DFT results

Sn2Pt2Ca in P4/nmm, no. 129 by r2SCAN → absorption cross section per unit volume of a small sphere in water from 400 to 700 nm 31 μm²/μm³, absorption cross section per unit volume of a small sphere in water from 700 to 1350 nm 5.0 μm²/μm³
CrB-type SrSi in Cmcm by r2SCAN → absorption cross section per unit volume of a small sphere in water from 400 to 700 nm 10 μm²/μm³, absorption cross section per unit volume of a small sphere in water from 700 to 1350 nm 6.8 μm²/μm³
AgPd6Nb in P4/mmm, no. 123 by r2SCAN → absorption cross section per unit volume of a small sphere in water from 400 to 700 nm 9.6 μm²/μm³, absorption cross section per unit volume of a small sphere in water from 700 to 1350 nm 2.7 μm²/μm³
Bi3GaZr2 in P-4m2, no. 115 by r2SCAN → absorption cross section per unit volume of a small sphere in water from 400 to 700 nm 8.6 μm²/μm³, absorption cross section per unit volume of a small sphere in water from 700 to 1350 nm 4.9 μm²/μm³
In2Au3Ag3 in Pmmm, no. 47 by r2SCAN → absorption cross section per unit volume of a small sphere in water from 400 to 700 nm 20 μm²/μm³, absorption cross section per unit volume of a small sphere in water from 700 to 1350 nm 2.3 μm²/μm³
InIr2La2 in P4/mbm, no. 127 by r2SCAN → absorption cross section per unit volume of a small sphere in water from 400 to 700 nm 14 μm²/μm³, absorption cross section per unit volume of a small sphere in water from 700 to 1350 nm 3.8 μm²/μm³
Sn2RhMg3 in Immm, no. 71 by r2SCAN → absorption cross section per unit volume of a small sphere in water from 400 to 700 nm 20 μm²/μm³, absorption cross section per unit volume of a small sphere in water from 700 to 1350 nm 6.0 μm²/μm³
Ti2SbS6 in C2/m, no. 12 by r2SCAN+rVV10 → absorption cross section per unit volume of a small sphere in water from 400 to 700 nm 12 μm²/μm³, absorption cross section per unit volume of a small sphere in water from 700 to 1350 nm 5.3 μm²/μm³
NbFeGe in P4/nmm by r2SCAN → absorption cross section per unit volume of a small sphere in water from 400 to 700 nm 13 μm²/μm³, absorption cross section per unit volume of a small sphere in water from 700 to 1350 nm 4.0 μm²/μm³
Hf4AuSi4 in C2/m by r2SCAN → absorption cross section per unit volume of a small sphere in water from 400 to 700 nm 13 μm²/μm³, absorption cross section per unit volume of a small sphere in water from 700 to 1350 nm 4.7 μm²/μm³
Zn10Ag2Ca in Fmmm, no. 69 by r2SCAN → absorption cross section per unit volume of a small sphere in water from 400 to 700 nm 13 μm²/μm³, absorption cross section per unit volume of a small sphere in water from 700 to 1350 nm 2.2 μm²/μm³
ZnIr2NiSc4 in R-3m, no. 166 by r2SCAN → absorption cross section per unit volume of a small sphere in water from 400 to 700 nm 19 μm²/μm³, absorption cross section per unit volume of a small sphere in water from 700 to 1350 nm 7.3 μm²/μm³